DFT results

CoCu4Ni in Cm / MACE-MPA-0 (machine-learned potential) / bulk modulus 146 GPa
strontium pyroniobate in C2/m, Va_Sr^0, simulation box of 33 atoms / DD-r2SCANH (remark: doubtful) / calculated widest gap near the Fermi level 4.577 eV; vs expt.: undoped Sr2Nb2O7 ((110) layered perovskite, Cmc21): band gap 4.1 eV